HSE06 + one-dimensional multiphonon theory gives Ru on Ga's site in wurtzite GaN (P63mc) (net spin 1 μB at charge 0 and 2 μB at charge -1, in a metastable form at charge -1) (remark: the carrier changes its orbital on the way; such values missed their lab check badly, and real capture can be far faster) a direct MPE electron capture cross section at 300 K (initial charge 0) of 1.3e-17 cm², a direct MPE electron capture cross section at 150 K (initial charge 0) of 8.4e-18 cm², a direct MPE electron capture cross section at 450 K (initial charge 0) of 1.8e-17 cm², a Cn (300 K, direct multiphonon capture, defect charge q = 0 before capture) of 3.4e-10 cm³/s and an activation energy of the electron capture cross-section near 300 K, charge state 0 of 0.02 eV.
HSE06 + one-dimensional multiphonon theory predicts that Te_Si-V_Si in Si-I (total magnetization (μB): 1 for q = -1, 0 for q = -2) (remark: it has rearranged away from the named sites; one vibration describes it poorly; depends on where the coupling is taken; such values missed their lab check badly, and real capture can be far faster) has a direct MPE electron capture cross section at 300 K (initial charge -1) of 1.1e-19 cm², a direct MPE electron capture cross section at 150 K (initial charge -1) of 5e-21 cm², a direct MPE electron capture cross section at 450 K (initial charge -1) of 3.1e-19 cm², a Cn (300 K, direct multiphonon capture, defect charge q = -1 before capture) of 2.3e-12 cm³/s and an activation energy of the electron capture cross-section near 300 K, charge state -1 of 0.08 eV.